Computed values

We ran HSE06 at r²SCAN's lattice on As on N's site next to Be on Ga's site in wurtzite GaN [P63mc] (charge +1, Cs symmetry, local vibrational mode: the highest of 7) (remark: the structure may be metastable in r2SCAN; the structure changed as it relaxed; may lie within the host's longitudinal optical band) and found that its harmonic wavenumber ν̃ is 790 cm⁻¹.

We ran PBEsol on a substitutional Bi dopant next to a substitutional S dopant (BiGe–SGe) in diamond-cubic Ge (at the measured lattice, charge -1, Cs symmetry, local vibrational mode: the highest of 2, an asymmetric Ge-S-Ge stretch) and found that its harmonic wavenumber for a supercell of 64 lattice sites with single-k-point sampling is 350 cm⁻¹.

We ran r²SCAN on Cd on In's site next to P on In's site in zinc-blende InP [F-43m] (charge +1, Cs symmetry, local vibrational mode: the 7th highest of 9 found about its light atoms, in a phonon gap) (remark: its lab check passed, but had no case like this; further local modes may be missing) and found that its harmonic wavenumber ν̃ is 193 cm⁻¹.

When a vacant Ca site next to an interstitial H atom (Va_Ca–H_i) in fluorite CaF2 (charge -1, C2v symmetry, local vibrational mode: the 3rd highest of 4, a bend or wag of H across its bonds to F and F) is calculated with HSE06 at r²SCAN's lattice, the harmonic wavenumber for a supercell of 72 lattice sites with single-k-point sampling is 1236 cm⁻¹.

When a Nb dopant on a Mo site next to an O dopant on a S site (NbMo–OS) in molybdenite (MoS2) [P63/mmc] (2H polytype, at the measured lattice, charge -1, Cs symmetry, local vibrational mode: the 2nd highest of 4) is calculated with PBEsol (remark: may lie within the host's longitudinal optical band), the harmonic wavenumber ν̃ is 486 cm⁻¹.

When the band of the C-H stretch of CH bonded to two C and Hf (5 modes per cell) at the reacting site before the step O-Hf(C5H5)(OH)2* + H2O → O-Hf(OH)3* + CpH (earlier: HfCp(NMe2)3 binds at O-H and loses NMe2 as HNMe2, then H2O replaces the grafted group's NMe2 with OH, releasing HNMe2 (twice)) on α-cristobalite SiO2(101) surface with 4.9 single silanol groups per nm² (1.6 nm² cell) is calculated with r²SCAN+rVV10 (remark: such values missed their lab check in r2SCAN+rVV10), the intensity-weighted harmonic frequency ΣI_iω_i/ΣI_i is 3213 cm⁻¹, the Morse-corrected vibrational frequency is 3089 cm⁻¹ and the vibrational wavenumber in the harmonic approximation with hydrogen exchanged for deuterium is 2382 cm⁻¹.

When an O dopant on an As site next to an interstitial H atom (O_As–H_i) in zincblende GaAs [F-43m] (charge +2, Cs symmetry, local vibrational mode: the 2nd highest of 5, a bend or wag of H across its bond to O) is calculated with HSE06 at r²SCAN's lattice, the harmonic wavenumber for a supercell of 64 lattice sites with single-k-point sampling is 1032 cm⁻¹.

When the band of the bend of OH bonded to Ga and In (the 2nd highest in wavenumber of 3 such; one mode per cell) at the reacting site after the step O-H* + O-SiH2(NEt2)* → (O)2SiH2* + HNEt2 (earlier: SiH2(NEt2)2 binds at O-H and loses NEt2 as HNEt2) on amorphous InGaZnO4 surface model (OH coverage = 6.9 nm⁻²) (1.2 nm² cell) is calculated with r²SCAN+rVV10 (remark: such values missed their lab check in r2SCAN+rVV10; one small patch, and a learned potential made the glass; the product may have lower forms), the band position (harmonic approximation) is 951 cm⁻¹ and the vibrational wavenumber in the harmonic approximation with hydrogen exchanged for deuterium is 716 cm⁻¹.

When a gain peak (mostly the umbrella of CH3 bonded to three Rh) in the infrared difference spectrum (after less before, reacting groups only, field normal to the surface, 20 cm-1 line width) of the step InMe3 → InMe2* + Me* on clean (111) surface of rhodium (1.0 nm² cell) is calculated with r²SCAN+rVV10 (remark: such values missed their lab check in r2SCAN+rVV10; the product may have lower forms), the band position (harmonic approximation) is 1186 cm⁻¹.

We ran PBEsol on the band of the skeletal bend at W bonded to S and 10 W (mixed with the skeletal bend at S bonded to C and three W; W-S stretch of S bonded to C and three W; one mode per cell) at the reacting site after the step EtSH → SEt* + H* (EtSH dissociates at a bond to H) on clean (110) surface of tungsten (1.1 nm² cell) (remark: such values missed their lab check in r2SCAN+rVV10; the product may have lower forms) and found that its band position (harmonic approximation) is 380 cm⁻¹.

We ran r²SCAN+rVV10 on the band of the C-C stretch of CH3 bonded to C (2 modes per cell) at the reacting site after the step ZnEt* → Zn* + Et* (earlier: ZnEt2 dissociates at its bond to Et) on bare Ir(111) (1.0 nm² cell) (remark: such values missed their lab check in r2SCAN+rVV10; noisy force constants; the product may have lower forms) and found that its intensity-weighted harmonic frequency ΣI_iω_i/ΣI_i is 1023 cm⁻¹.

When the band of the antisymmetric deformation of CH3 bonded to Si (6 modes per cell) at the reacting site after the step O-H* + SiMe3(NMe2) → O-SiMe3* + HNMe2 on TiN(111) with 1 ML O in the next-layer N positions and H on one third of the O (0.9 nm² cell) is calculated with PBEsol (remark: such values missed their lab check in r2SCAN+rVV10; an idealized termination; the product may have lower forms), the intensity-weighted harmonic frequency ΣI_iω_i/ΣI_i is 1401 cm⁻¹.